When monoclinic CaO$_4$Ru$_2$S$_2$ in C2 is calculated with HSE (remark: doubtful), the magnetic moment per atom is 0.00 μ_B/atom.
We ran MS1 on hexagonal InMn in P6/mmm and found that its magnetic moment per atom is 1.84 μ_B/atom.
When cubic NbNi$_3$ in Pm$\bar{3}$m is calculated with HSE, the magnetic moment per atom is 0.28 μ_B/atom.
We ran r²SCAN on orthorhombic FeRuY$_2$Zn in Imm2 and found that its magnetic moment per atom is 0.43 μ_B/atom.